DFT results

Formula, Space group, System, Theory, Remark, Result
InGa2NAsP, Pm, Pm order with 56% unlike pairs, MS2, -, calculated bandgap energy 0.00 eV
orthorhombic magnesium cadmium mercury telluride MgCd2Hg2Te5, Imm2, -, PBEsol, doubtful: the gap is so narrow that the bands may be inverted, conduction-band effective mass 0.03 mₑ
triclinic cadmium mercury zinc sulfide CdHg2ZnS4, P1, -, Stillinger-Weber (force field), -, polycrystalline transverse sound velocity 2.094 km s⁻¹; Debye temperature from elastic constants 243.3 K
triclinic C3Se8, P-1, -, r2SCAN+D3(BJ), -, a-axis lattice constant 4.492 angstrom; b-axis lattice constant 9.665 angstrom; unit-cell edge length c 12.40 angstrom; crystallographic density Dx 4.252 g/cm^3; mean distance to the closest neighbouring atom 1.905 angstrom; min. C–1NN distance 1.354 angstrom
tetragonal Sc-Pd-Li-Al compound ScPdLiAl, I-4m2, -, HSE06, -, formation energy per atom -0.75 eV atom⁻¹
trigonal lithium copper fluoride LiCu2F6, P321, -, SevenNet-0 (machine-learned potential), -, formation energy per atom -1.73 eV atom⁻¹
C14H16Cl2N2O6, P-1, at 1 GPa, GW (G0W0 from r2SCAN), -, calculated bandgap energy 4.00 eV
trigonal HgMn3Se3Te, P3m1, "AFM, alternating (11-20) planes", HISS, -, net magnetic moment μ 0.00 μB per atom
monoclinic Au-Bi compound Au5Bi, P2/m, -, r2SCAN, -, volume 19.5 Å3/atom
orthorhombic Ru-Ir compound Ru3Ir, Immm, -, PBEsol, -, volume 14.1 Å3/atom
rhombohedral InGa6P3As4, R3m, "+3% biaxial strain parallel to (0001), zero out-of-plane strain", HSE06, -, calculated bandgap energy 1.10 eV
orthorhombic Mn-Pd-Ni compound Mn3PdNi4, Pmm2, -, PET-OMat-S (machine-learned potential), not the ground state, lowest q = 0 optical phonon frequency ν_opt (minus sign if imaginary) 70.28 cm⁻¹